DFT results

We ran r2SCAN+rVV10 on Na2RuIrO6 [R3] (remark: the magnetic order is undecided) and found that its net magnetic moment μ is 0.0 μ_B/atom.
When MnRhSi2Th [#131] is calculated with r2SCAN, the mass density is 8.58 g/cm^3, the E_coh per atom is 5.67 eV atom⁻¹ and the electronic DOS g(E_F) is 0.501 per eV per atom.
We ran r2SCAN on InPt2Sn [#187] and found that its mass density is 12.77 g/cm^3, its energy above the convex hull of competing phases is 1 meV atom⁻¹, its E_coh per atom is 4.88 eV atom⁻¹ and its electronic DOS g(E_F) is 0.34 per eV per atom.
We ran r2SCAN on La5Mg [#155] and found that its theoretical energy gap is 0.0 eV.
When K2O5Ti2 [#12] is calculated with r2SCAN, the E_f is -2.9 eV atom⁻¹.
We ran HSE06 on CsTl2Br2Cl [I4/mmm] and found that its theoretical E_g^dir is 3.66 eV.
When AsHfOs [#189] (compare: mixture) is calculated with PBEsol against the same mixture, the PBEsol energy relative to the mixture of competing phases is 108 meV atom⁻¹.
When Sr3CaB8O16 [P2] is calculated with r2SCAN, the mass density is 3.20 g/cm^3, the energy above the convex hull of competing phases is 13 meV atom⁻¹ and the E_coh per atom is 6.57 eV atom⁻¹.
When Ni3PdTi4 [#38] is calculated with r2SCAN (remark: the magnetic order is undecided), the highest magnetic moment on any atom is 0.22 μB, the magnetisation μ_0M is 0.00 T, the unsigned degree of spin polarisation at E_F is 0.0 % and the E(lowest non-FM order) − E(FM) is -1 meV per magnetic atom.
When CaF6Si [#148] is calculated with G₀W₀@r2SCAN, the theoretical difference between the direct and fundamental G0W0 band gaps without excitonic effects is 0.04 eV.
When I4Mo3Se4W [#160] (start: r²SCAN) is calculated with G₀W₀@r2SCAN, the minimum direct G0W0 band gap (r2SCAN starting point) is 1.69 eV and the lowest direct bandgap relative to the fundamental bandgap (one-shot GW from r2SCAN) is 0.00 eV.
We ran PBE on Be10N2O7 [#160] and found that its net magnetic moment μ is 0.0 μ_B/atom.